At the r²SCAN with half a core hole level, an O atom (neighbours Ga at 1.81 Å (which has 4 O), Zn at 1.96 Å (4 O), In at 2.00 Å (4 O); 2.56 Å from the defect) at an O vacancy (charge +2; the missing O was bonded to 2 In and 1 Zn; nearest metals In at 2.0 Å, In at 2.1 Å, Zn at 2.8 Å, Zn at 3.5 Å and Ga at 3.6 Å) in InGaZnO4 (amorphous) (smeared by 1 eV, energy axis anchored to the peak position measured for ZnO) (remark: not checked against measurements; a learned potential made the glass; includes a lasting rearrangement of the glass) shows a maximum cross-section σ_max of the 1st of 4 O K-edge absorption peaks of 0.42 Mb, a maximum cross-section σ_max of O K-edge absorption peak 2 of 4 of 1.04 Mb, an O K-edge XANES peak cross-section (peak 3 of 4) of 0.95 Mb and an O K-edge NEXAFS peak height (absolute cross section, 4th of 4 peaks) of 0.48 Mb.